Computed values

compound; space group; system; method; remark; result
Cu3PSe4; P-43m; -0.5% biaxial strain parallel to (001); SCAN; -; electronic DOS in a window of about ±0.2 eV centered on the Fermi energy 0.302 states/eV per atom
CuO; P42/mmc; in the AgO lattice; r2SCAN; -; "electronic DOS in a window of about ±0.2 eV centered on the Fermi energy 0.627 states/eV per atom; avg. Fermi velocity v_F 2.698 10⁵ m/s; polarization-averaged intraband plasma energy 3.042 eV; in-plane Drude plasma frequency 2.578 eV; free-carrier plasma energy in the c direction 3.805 eV; orientationally averaged ρλ figure of merit 15.84 10⁻¹⁶ Ω m²"
Ca2RuIrGaSi; Pmm2; [010], [100] shear strain component = +4.5%; WC; -; electronic DOS in a window of about ±0.2 eV centered on the Fermi energy 0.307 states/eV per atom
Ca2CuNiGe2; P-4m2; -; HISS; -; "electronic DOS in a window of about ±0.2 eV centered on the Fermi energy 0.379 states/eV per atom; shear modulus (VRH average) 39.76 GPa; isotropic Young's modulus in the Voigt–Reuss–Hill (VRH) scheme 98.36 GPa; C11 143.3 GPa; C12 18.60 GPa; C13 36.82 GPa"
Ta2CrIr; P4/mmm; -; HSEsol; -; "electronic DOS in a window of about ±0.2 eV centered on the Fermi energy 0.497 states/eV per atom; avg. Fermi velocity v_F 4.350 10⁵ m/s"
Al2B3As3Sb2; Imm2; -; r2SCAN; -; electronic DOS in a window of about ±0.2 eV centered on the Fermi energy 0.050 states/eV per atom
fcc Pd; -; -; WC; -; "electronic DOS in a window of about ±0.2 eV centered on the Fermi energy 2.189 states/eV per atom; avg. Fermi velocity v_F 3.014 10⁵ m/s"
Zr2WN3; Immm; -; PBEsol+SOC; -; electronic DOS in a window of about ±0.2 eV centered on the Fermi energy 0.386 states/eV per atom
Fe4Cu5; I4/mmm; -; HISS; doubtful: it relaxed to a cell whose proportions differ from the given one's by over 8%; "electronic DOS in a window of about ±0.2 eV centered on the Fermi energy 0.267 states/eV per atom; spin polarization ratio near the Fermi energy -18.74 %; max. atomic spin moment m_s 3.345 μB"
MoRu3Cu2; P4/mmm; -; r2SCAN; -; "electronic DOS in a window of about ±0.2 eV centered on the Fermi energy 1.332 states/eV per atom; polarization-averaged intraband plasma energy 6.207 eV; in-plane Drude plasma frequency 6.897 eV; free-carrier plasma energy in the c direction 4.522 eV; orientationally averaged ρλ figure of merit 5.531 10⁻¹⁶ Ω m²; ρ_0λ within the basal plane 4.563 10⁻¹⁶ Ω m²"
PdRh2Pt; I-4m2; -; LDA; -; "electronic DOS in a window of about ±0.2 eV centered on the Fermi energy 1.722 states/eV per atom; avg. Fermi velocity v_F 3.147 10⁵ m/s"
Sr2NiGe; R3m; -; LAK; -; "electronic DOS in a window of about ±0.2 eV centered on the Fermi energy 0.835 states/eV per atom; avg. Fermi velocity v_F 2.744 10⁵ m/s"
Hf3Pd; P4/mmm; -; LDA; -; "electronic DOS in a window of about ±0.2 eV centered on the Fermi energy 0.777 states/eV per atom; avg. Fermi velocity v_F 3.603 10⁵ m/s"
Sr3AlO; Pm-3m; -; vdW-DF-C09; -; electronic DOS in a window of about ±0.2 eV centered on the Fermi energy 1.014 states/eV per atom
ZrMo2C; Cmmm; -; SG4; -; "electronic DOS in a window of about ±0.2 eV centered on the Fermi energy 0.844 states/eV per atom; avg. Fermi velocity v_F 3.408 10⁵ m/s"
Ba3CoO6; C2/m; -; PBEsol+SOC; -; "electronic DOS in a window of about ±0.2 eV centered on the Fermi energy 0.676 states/eV per atom; max. atomic spin moment m_s 1.508 μB; maximum absolute m_orb over all atomic sites 0.033 μB"
Mg3ZrIr4; P4/mmm; -; HSE06; -; electronic DOS in a window of about ±0.2 eV centered on the Fermi energy 0.255 states/eV per atom
Cu4Sb; I4/m; -; PBEsol+D3(BJ); -; electronic DOS in a window of about ±0.2 eV centered on the Fermi energy 0.292 states/eV per atom
TiMoSi2C4; P3m1; -; HSE06; -; "electronic DOS in a window of about ±0.2 eV centered on the Fermi energy 0.136 states/eV per atom; shear modulus (VRH average) 93.28 GPa; isotropic Young's modulus in the Voigt–Reuss–Hill (VRH) scheme 244.3 GPa; C11 373.0 GPa; C12 150.8 GPa; C13 125.1 GPa"
ZrHfRu2; Fm-3m; -; HISS; -; electronic DOS in a window of about ±0.2 eV centered on the Fermi energy 0.146 states/eV per atom
TiRuSi2; Pmn21; -; r2SCAN-L; -; electronic DOS in a window of about ±0.2 eV centered on the Fermi energy 0.612 states/eV per atom
Ti2ZnAl; P4/mmm; -; HSE06; -; "electronic DOS in a window of about ±0.2 eV centered on the Fermi energy 0.608 states/eV per atom; avg. Fermi velocity v_F 4.364 10⁵ m/s; shear modulus (VRH average) 61.54 GPa; isotropic Young's modulus in the Voigt–Reuss–Hill (VRH) scheme 157.1 GPa; C11 167.7 GPa; C12 96.89 GPa"
MoNi5; Cmmm; 4 GPa; r2SCAN; -; electronic DOS in a window of about ±0.2 eV centered on the Fermi energy 0.861 states/eV per atom
VMo; P4/nmm; -; r2SCAN; -; "electronic DOS in a window of about ±0.2 eV centered on the Fermi energy 0.735 states/eV per atom; avg. Fermi velocity v_F 5.642 10⁵ m/s; polarization-averaged intraband plasma energy 7.248 eV; in-plane Drude plasma frequency 7.345 eV; free-carrier plasma energy in the c direction 7.049 eV; orientationally averaged ρλ figure of merit 6.496 10⁻¹⁶ Ω m²"
BaLaAuO4; I4mm; -; OFR2; -; electronic DOS in a window of about ±0.2 eV centered on the Fermi energy 0.396 states/eV per atom
Ba2Pd3; Immm; on the lattice of Sr2Pd3; BEEF-vdW; -; electronic DOS in a window of about ±0.2 eV centered on the Fermi energy 0.260 states/eV per atom
W2Nb; Cmmm; in the W2Mo lattice; r2SCAN; -; "electronic DOS in a window of about ±0.2 eV centered on the Fermi energy 0.406 states/eV per atom; polarization-averaged intraband plasma energy 7.729 eV; orientationally averaged ρλ figure of merit 8.099 10⁻¹⁶ Ω m²"
ZrTiSi; Fmmm; -; PBEsol+SOC; -; electronic DOS in a window of about ±0.2 eV centered on the Fermi energy 0.685 states/eV per atom
Rh5Al3; Cmmm; -; MN12-SX; -; electronic DOS in a window of about ±0.2 eV centered on the Fermi energy 0.274 states/eV per atom
TiZr3; Pm-3m; -; r2SCAN; -; "electronic DOS in a window of about ±0.2 eV centered on the Fermi energy 1.515 states/eV per atom; avg. Fermi velocity v_F 3.929 10⁵ m/s; polarization-averaged intraband plasma energy 5.838 eV; in-plane Drude plasma frequency 5.845 eV; free-carrier plasma energy in the c direction 5.825 eV; orientationally averaged ρλ figure of merit 6.403 10⁻¹⁶ Ω m²"
CaTi2Ir2; I4/mmm; -; HISS; -; electronic DOS in a window of about ±0.2 eV centered on the Fermi energy 0.525 states/eV per atom
InSc2Zr; P4/mmm; -; HSE06; -; "electronic DOS in a window of about ±0.2 eV centered on the Fermi energy 0.676 states/eV per atom; avg. Fermi velocity v_F 3.973 10⁵ m/s"